Calculated properties

formula; symmetry; functional; remark; highest Γ-point phonon frequency [1/cm]
cubic Ag2AlLi; No. 225; PET-MAD-S 1.6 (machine-learned potential); without LO-TO splitting; 365